DFT results

Q: What does r2SCAN meta-GGA give for Si_Al in 2H-aluminum nitride (net charge -1 e) (remark: such values missed their lab check, which had only other elements)?
A: The initial-state Al 2p core-level binding-energy shift relative to the perfect crystal, averaged over 2 atoms 2.5 Å from the defect center is -0.64 eV, the initial-state Al 2p core-level binding-energy shift relative to the perfect crystal, averaged over 2 atoms 2.8 Å from the defect center is -0.24 eV, the initial-state Al 2p core-level binding-energy shift relative to the perfect crystal, averaged over 2 atoms 3.1 Å from the defect center is -0.46 eV, the initial-state Al 2p core-level binding-energy shift relative to the perfect crystal, averaged over 2 atoms 3.2 Å from the defect center is -0.45 eV, the initial-state Al 2p core-level binding energy shift relative to the pristine crystal for an atom 3.5 Å from the defect center is -0.65 eV and the initial-state Al 2p core-level binding-energy shift relative to the perfect crystal, averaged over 2 atoms 3.6 Å from the defect center is -0.67 eV.

Q: What does ωB97X-D3(BJ) give for the transition state of the gas-phase oxidative addition MoCp(CO)(NO) + SiH2Cl2 → Mo(SiH2Cl)CpCl(CO)(NO) (on the singlet surface)?
A: The absolute value of the imaginary frequency is 98 cm^-1 and the Σq_Hirshfeld (atoms of reactant 1) is 0.09 e.